## CCoTS in I$\bar{4}$2m
PBE0 results
remark: without LO-TO splitting
highest-frequency Γ mode without LO–TO splitting: 357 1/cm